First-principles data

HSE06 run on ordered Hf₀.₅Zr₀.₅O₂ (Cmmm), point defect Re(Hf) finished: nearest-neighbour distance d_NN of Re (neighbour: O), charge -3 = 2.04 Å, distance of the Re atom from the lattice site, charge -3 = 0.26 Å
DD-RSH-CAM run on alpha-Ga₂O₃ (R3̄c), point defect Re(Ga) finished: nearest-neighbour distance d_NN of Re (neighbour: O), charge +1 = 1.99 Å, distance of the Re atom from the lattice site, charge +1 = 0.09 Å, nearest-neighbour distance d_NN of Re (neighbour: O), charge 0 = 2.05 Å, distance of the Re atom from the lattice site, charge 0 = 0.08 Å